Computed values

Formula, Case, Method, Remark, Isotropic hyperfine parameter for ⁶⁹Ga [MHz], ⁶⁹Ga principal hyperfine coupling (smallest in magnitude) [MHz], Intermediate-magnitude principal value of the ⁶⁹Ga hyperfine tensor [MHz], ⁶⁹Ga hyperfine tensor eigenvalue of greatest magnitude [MHz]
a-InGaZnO₄ at a low density of 5.53 g/cm³, "Ga atom (neighbours O at 1.81, 1.82 and 1.83 Å; H at 1.73 Å; nearest metal Zn at 3.15 Å; 1.73 Å from the defect) at an O vacancy holding two H (charge +1; as two H on metals; the missing O was bonded to 1 Ga and 2 Zn; nearest metals Zn at 1.8 Å, Ga at 2.2 Å, Zn at 2.5 Å, Zn at 3.3 Å and Ga at 3.7 Å)", LAK on r²SCAN geometries, a learned potential made the glass; the structure isn't a minimum in HSE06; the isotropic part lacks core polarization; this form is never the stable one in HSE06, -51.2, -26.3, -62.9, -64.4
amorphous Ga2O3, "Ga atom (neighbours O at 1.87, 1.88, 1.88, 1.99 and 2.07 Å; nearest metal Ga at 2.86 Å; 2.16 Å from the defect) at an O vacancy (charge +1; the missing O was bonded to 4 Ga; nearest metals Ga at 1.8 Å, Ga at 2.2 Å, Ga at 2.2 Å, Ga at 2.3 Å and Ga at 3.4 Å)", HSE06 on r²SCAN geometries, not checked against measurements; a learned potential made the glass; this method's Ga and In couplings were 30 to 70% too small in two measured radicals; the isotropic part lacks core polarization; this form is never the stable one in HSE06, 37.6, 33.2, 34.3, 45.2